PBEsol on r2SCAN+rVV10 geometries gives the scandium impurity occupying the titanium site at a head-to-tail 90° domain wall parallel to (101) in the tetragonal phase of PbTiO3 (charge: -1, defect position (nonpolar parent cell): (0.5, 0.5, 0.5), domain-wall area per defect: 89 Å²) (remark: not checked against measurements; a lower bound) a domain-wall motion barrier without the defect, for the same wall area of 0.047 eV. LDA on r2SCAN+rVV10 geometries gives a proton bound to O at the 180° domain wall on (11-20) in R3c LiTaO3 (Y-type wall, q = +1, defect at (0.625, 0.875, 0.25) in the rhombohedral cell of the paraelectric parent, 81 Å² of wall per defect) (remark: not checked against measurements) a domain-wall motion barrier without the defect, for the same wall area of 0.126 eV. HSE06 on r2SCAN+rVV10 geometries gives Zr substituting for Hf at the 180° domain wall on (010) in ferroelectric orthorhombic (Pca2_1) Hf0.5Zr0.5O2 (with the tetragonal pattern kept and the polar layers in register, cations ordered in planes that alternate along c, at -2% biaxial strain across the polar axis, charge 0, defect at (0, 0, 0) of the non-polar parent's cell, one defect per 53 Å² of wall, wall moving with oxygen staying in its cation tetrahedron) (remark: not checked against measurements) a domain-wall motion barrier without the defect, for the same wall area of 0.098 eV. r2SCAN on r2SCAN+rVV10 geometries gives paired La_Hf and V_O at the 180° DW on (110) in o-Hf0.5Zr0.5O2 (Pca2_1) (with the tetragonal pattern reversed and the polar layers in register, cations ordered in planes that alternate along c, charge +1, defect at (0, 0, 0) and (0.25, -0.25, 0.25) of the non-polar parent's cell, 3-fold O site, one defect per 74 Å² of wall, wall moving with oxygen crossing the cation plane) (remark: not checked against measurements; depends on the cell's width) a domain-wall motion barrier without the defect, for the same wall area of 0.262 eV. PBEsol on r2SCAN+rVV10 geometries gives paired Al_Hf and V_O at the 180° DW on (010) in o-HfO2 (Pca2_1) (defect complex of charge +1 at (0, 0, 0) and (0.25, -0.25, -0.25) in the paraelectric parent cell, 3-coordinated O site, one per 53 Å² of wall, tetragonal pattern unreversed, polar layers unshifted, oxygen staying within its cation tetrahedron as the wall advances) (remark: not checked against measurements) a domain-wall motion barrier without the defect, for the same wall area of 0.234 eV. r2SCAN on r2SCAN+rVV10 geometries gives Y substituting for Zr at the 180° domain wall on (100) in ferroelectric orthorhombic (Pca2_1) ZrO2 (with the tetragonal pattern reversed and the polar layers in register, charge -1, defect at (0, 0, 0) of the non-polar parent's cell, one defect per 51 Å² of wall, wall moving with oxygen crossing the cation plane) (remark: not checked against measurements) a domain-wall motion barrier without the defect, for the same wall area of 0.071 eV. HSE06 on r2SCAN+rVV10 geometries predicts that a vacancy of O at the 180° domain wall on (100) in polar orthorhombic (Pca21) HfO2 (with the tetragonal pattern reversed and the polar layers in register, charge +1, defect at (0.25, 0.75, 0.25) of the non-polar parent's cell, 3-fold O site, one defect per 51 Å² of wall, wall moving with oxygen crossing the cation plane) (remark: not checked against measurements) has a domain-wall motion barrier without the defect, for the same wall area of 0.098 eV. LDA on r2SCAN+rVV10 geometries predicts that a vacancy of O at the 180° domain wall on (11-20) in R3c LiNbO3 (the Y wall, charge +2, defect at (0.875, 0.25, 0.625) of the non-polar parent's rhombohedral cell, one defect per 82 Å² of wall) (remark: not checked against measurements) has a domain-wall motion barrier without the defect, for the same wall area of 0.141 eV. HSE06 on r2SCAN+rVV10 geometries predicts that Si substituting for Hf at the 180° domain wall on (010) in ferroelectric orthorhombic (Pca2_1) Hf0.5Zr0.5O2 (wall propagation with O ions staying in their original cation tetrahedra, tetragonal pattern conserved, in-register polar layers, layer-by-layer cation alternation along the c axis, defect in charge state 0 at (0, 0, 0) of the nonpolar parent phase's cell, 1 defect per 53 Å² of domain wall) (remark: not checked against measurements) has a domain-wall motion barrier without the defect, for the same wall area of 0.145 eV. PBEsol on r2SCAN+rVV10 geometries predicts that the Ga vacancy complexed with substitutional O on the N site at the 180° (10-10) domain wall in wurtzite GaN (zigzag inversion domain boundary (IDB*), charge state q = -2, defect at fractional coordinates (0.333, 0.667, 0) and (-0.333, 0.333, 0) of the non-polar parent cell, one defect per 99 Å² of wall, planar wall motion) (remark: not checked against measurements) has a domain-wall motion barrier without the defect, for the same wall area of 3.305 eV. PBEsol on r2SCAN+rVV10 geometries gives paired Y_Hf and V_O at the 180° DW on (010) in o-HfO2 (Pca2_1) (tetragonal distortion in antiphase across a Pbca-like boundary, polar layers not offset, net charge +1, pair at nonpolar parent coordinates (0, 0, 0) and (-0.25, -0.25, -0.25), O site of coordination number 3, 53 Å² of boundary per pair, boundary motion with O traversing the cation plane) (remark: not checked against measurements) a domain-wall motion barrier without the defect, for the same wall area of 0.806 eV. LDA on r2SCAN+rVV10 geometries predicts that the Mg_Ti–V_O defect dipole at a (100) 180° ferroelectric domain wall in tetragonal BaTiO3 (SrTiO3 epitaxial constraint on a and b, wall area per complex 65 Å², charge state 0, constituents at (0.5, 0.5, 0.5) and (0.5, 0.5, 0) in the nonpolar reference structure, wall forced to stay flat as it advances) (remark: not checked against measurements; may not be converged with the cell's length) has a domain-wall motion barrier without the defect, for the same wall area of 0.350 eV. r2SCAN on r2SCAN+rVV10 geometries gives F in place of O at the 180° domain wall on (100) in tetragonal PbTiO3 (with a and b clamped to SrTiO3, charge +1, defect at (0, 0.5, 0.5) of the non-polar parent's cell, one defect per 65 Å² of wall, wall moving held flat) (remark: not checked against measurements) a domain-wall motion barrier without the defect, for the same wall area of 0.331 eV. LDA on r2SCAN+rVV10 geometries predicts that paired Y_Hf and V_O at the 180° DW on (010) in o-Hf0.5Zr0.5O2 (Pca2_1) (for a complex in the +1 charge state at (0, 0, 0) and (-0.25, -0.25, 0.25) of the nonpolar parent cell, one per 53 Å² of wall, 3-fold oxygen site, cation layers alternating along c, tetragonal distortion inverted, polar layers in registry, Pbca-like wall advancing as O moves through the cation plane) (remark: not checked against measurements) has a domain-wall motion barrier without the defect, for the same wall area of 0.766 eV. HSE06 on r2SCAN+rVV10 geometries gives Fe dopant on the Ti sublattice at the (100)-plane 180° domain wall in tetragonal BaTiO3 (epitaxially strained to SrTiO3 (a and b fixed), charge state q = -1, defect at fractional coordinates (0.5, 0.5, 0.5) of the non-polar parent cell, one defect per 65 Å² of wall, planar wall motion) (remark: not checked against measurements; may not be converged with the cell's length) a domain-wall motion barrier without the defect, for the same wall area of 0.413 eV. LDA on r2SCAN+rVV10 geometries gives Co substituting for Zn at the 180° domain wall on (21-30) in wurtzite ZnO (IDB* structure, kink-kink separation 2.5 cells, kink-mediated wall motion using the existing kinks, defect charge state q = 0, areal density 1/(89 Å²) on the wall) (remark: not checked against measurements) a domain-wall motion barrier without the defect, for the same wall area of 0.524 eV. HSE06 on r2SCAN+rVV10 geometries predicts that La in place of Hf paired with a vacancy of O at the head-to-tail 90° domain wall on (011) in polar orthorhombic (Pca21) HfO2 (a twin that exchanges b and c, by the operation (a,c,b), charge +1, defect at (0.5, 0, 0.5) and (0.25, -0.25, 0.75) of the non-polar parent's cell, 3-fold O site, one defect per 74 Å² of wall, wall moving with oxygen staying in its cation tetrahedron) (remark: not checked against measurements) has a domain-wall motion barrier without the defect, for the same wall area of 0.060 eV. HSE06 on r2SCAN+rVV10 geometries gives paired Al_Hf and V_O at the 180° DW on (010) in o-Hf0.5Zr0.5O2 (Pca2_1) (tetragonal pattern: kept, polar layers: in register, cation order: alternating planes along c, defect charge: +1, positions in nonpolar parent cell: (0, 0, 0) and (0.25, -0.25, 0.25), O site coordination: 3, wall area per defect: 53 Å², wall motion path: O stays in its cation tetrahedron) (remark: not checked against measurements) a domain-wall motion barrier without the defect, for the same wall area of 0.145 eV. r2SCAN+rVV10 gives substitutional Sc on the Al site with a paired N vacancy at the 180° domain boundary on the (10-10) plane in wurtzite AlN (zigzag inversion domain boundary (IDB*), charge state q = +1, defect at fractional coordinates (0.333, 0.667, 0) and (0.333, 0.667, 0.5) of the non-polar parent cell, one defect per 93 Å² of wall, planar wall motion) (remark: not checked against measurements) a domain-wall motion barrier without the defect, for the same wall area of 3.109 eV. HSE06 on r2SCAN+rVV10 geometries gives a Ga vacancy at the 180° domain wall on (10-10) in wurtzite GaN (IDB* zigzag wall, q = -3, 99 Å² of wall per defect, wall kept planar as it moves) (remark: not checked against measurements) a domain-wall motion barrier without the defect, for the same wall area of 3.425 eV. HSE06 on r2SCAN+rVV10 geometries gives a vacancy of O at the 180° domain wall on (100) in polar orthorhombic (Pca21) ZrO2 (with the tetragonal pattern reversed and the polar layers in register, charge +2, defect at (0.25, 0.75, 0.25) of the non-polar parent's cell, 3-fold O site, one defect per 51 Å² of wall, wall moving with oxygen crossing the cation plane) (remark: not checked against measurements) a domain-wall motion barrier without the defect, for the same wall area of 0.079 eV. HSE06 on r2SCAN+rVV10 geometries predicts that F in place of O at the 180° domain wall on (010) in polar orthorhombic (Pca21) HfO2 (with the tetragonal pattern reversed and the polar layers in register, which is locally Pbca, charge +1, defect at (0.25, 0.25, 0.25) of the non-polar parent's cell, 4-fold O site, one defect per 53 Å² of wall, wall moving with oxygen crossing the cation plane) (remark: not checked against measurements) has a domain-wall motion barrier without the defect, for the same wall area of 0.930 eV. LDA on r2SCAN+rVV10 geometries predicts that N dopant on the O sublattice at the (100)-plane 180° domain wall in tetragonal BaTiO3 (epitaxially strained to SrTiO3 (a and b fixed), charge state q = -1, defect at fractional coordinates (0.5, 0.5, 0) of the non-polar parent cell, one defect per 65 Å² of wall, planar wall motion) (remark: not checked against measurements; may not be converged with the cell's length) has a domain-wall motion barrier without the defect, for the same wall area of 0.350 eV. HSE06 on r2SCAN+rVV10 geometries gives N in place of O at the 180° domain wall on (100) in polar orthorhombic (Pca21) Hf0.5Zr0.5O2 (with the tetragonal pattern reversed and the polar layers in register, cations ordered in planes that alternate along c, charge -1, defect at (0.25, 0.25, 0.25) of the non-polar parent's cell, 4-fold O site, one defect per 51 Å² of wall, wall moving with oxygen crossing the cation plane) (remark: not checked against measurements) a domain-wall motion barrier without the defect, for the same wall area of 0.106 eV. PBEsol on r2SCAN+rVV10 geometries gives Mg substituting for Ga at the 180° domain wall on (21-30) in wurtzite GaN (IDB* structure, kink-kink separation 2.5 cells, kink-mediated wall motion using the existing kinks, defect charge state q = -1, areal density 1/(87 Å²) on the wall) (remark: not checked against measurements) a domain-wall motion barrier without the defect, for the same wall area of 1.095 eV. HSE06 on r2SCAN+rVV10 geometries gives Gd in place of Hf at the 180° domain wall on (010) in polar orthorhombic (Pca21) HfO2 (with the tetragonal pattern reversed and the polar layers in register, which is locally Pbca, charge -1, defect at (0, 0, 0) of the non-polar parent's cell, one defect per 53 Å² of wall, wall moving with oxygen staying in its cation tetrahedron) (remark: not checked against measurements) a domain-wall motion barrier without the defect, for the same wall area of 1.934 eV. r2SCAN on r2SCAN+rVV10 geometries gives a proton bound to O at the 180° domain wall on (010) in polar orthorhombic (Pca21) Hf0.5Zr0.5O2 (with the tetragonal pattern reversed and the polar layers in register, which is locally Pbca, cations ordered in planes that alternate along c, charge +1, defect at (0.25, 0.75, 0.25) of the non-polar parent's cell, 3-fold O site, one defect per 53 Å² of wall, wall moving with oxygen crossing the cation plane) (remark: not checked against measurements) a domain-wall motion barrier without the defect, for the same wall area of 0.774 eV. r2SCAN+rVV10 gives a proton bound to O at the 180° domain wall on (100) in tetragonal BaTiO3 (epitaxially strained to SrTiO3 (a and b fixed), charge state q = +1, defect at fractional coordinates (0.5, 0.5, 0) of the non-polar parent cell, one defect per 65 Å² of wall, planar wall motion) (remark: not checked against measurements) a domain-wall motion barrier without the defect, for the same wall area of 0.296 eV. r2SCAN+rVV10 predicts that an Al vacancy at the 180° domain wall on (21-30) in wurtzite AlN (IDB* structure, kink-kink separation 2.5 cells, kink-mediated wall motion using the existing kinks, defect charge state q = -3, areal density 1/(82 Å²) on the wall) (remark: not checked against measurements) has a domain-wall motion barrier without the defect, for the same wall area of 1.025 eV. r2SCAN on r2SCAN+rVV10 geometries predicts that a proton bonded to O at the 180° domain wall on (010) in polar orthorhombic (Pca2₁) HfO2 (with the tetragonal pattern reversed and the polar layers in register, which is locally Pbca, charge +1, defect at (0.25, 0.25, 0.25) of the non-polar parent's cell, 4-fold O site, one defect per 53 Å² of wall, wall moving with oxygen staying in its cation tetrahedron) (remark: not checked against measurements) has a domain-wall motion barrier without the defect, for the same wall area of 2.063 eV. r2SCAN+rVV10 predicts that Si substituting for Al at the 180° domain wall on (10-10) in wurtzite AlN (IDB* zigzag wall, q = +1, 185 Å² of wall per defect, wall kept planar as it moves) (remark: not checked against measurements) has a domain-wall motion barrier without the defect, for the same wall area of 6.034 eV. r2SCAN+rVV10 predicts that Mg in place of Al at the 180° domain wall on (10-10) in wurtzite AlN (the zigzag inversion boundary IDB*, charge -1, one defect per 93 Å² of wall, wall moving held flat) (remark: not checked against measurements) has a domain-wall motion barrier without the defect, for the same wall area of 3.109 eV.